1. MgMn₂N₂ (space group C2/m), (112̄) face: r2SCAN meta-GGA WF 3.69 eV